Calculated properties

As₂Cs₃Na₆O₁₂Sb (I222); r2SCAN; formation enthalpy -1.83 eV atom⁻¹
Ge3Sn4 (C2/m); AM05 (remark: doubtful: it includes the strain energy of another functional's geometry); formation enthalpy 0.15 eV atom⁻¹
Al₅GaInSb₇ (R3m); PET-OMAD-S (machine-learned potential); formation enthalpy -0.11 eV atom⁻¹
N₄Ru₂TiV (P3m1); TM (remark: doubtful: it includes the strain energy of another functional's geometry); formation enthalpy -0.39 eV atom⁻¹
Cl₆IrLiRb (P3̄1c); r2SCAN; formation enthalpy -1.30 eV atom⁻¹
CaCd₂O₄Sn (P1); r2SCAN (remark: doubtful: it includes the strain energy of another functional's geometry); formation enthalpy -1.68 eV atom⁻¹
Ag3Pd3Sn2 (R3m); PET-MAD-S 1.6 (machine-learned potential); formation enthalpy -0.26 eV atom⁻¹
CoGeNi₂ (P4/mmm); PET-OMat-S (machine-learned potential); formation enthalpy -0.19 eV atom⁻¹
S₂TaTe₂W (P3m1); rev-vdW-DF2; formation enthalpy -0.54 eV atom⁻¹
Mg2Nb2O7 (C2/m); HSE06; formation enthalpy -2.86 eV atom⁻¹
SrK6F8 (R-3); LAK (remark: doubtful: it includes the strain energy of another functional's geometry); formation enthalpy -3.17 eV atom⁻¹
AlSr2NbO6 (P4/mmm), P4/mmm order with 67% unlike pairs; SevenNet-l3i5 (machine-learned potential); formation enthalpy -2.91 eV atom⁻¹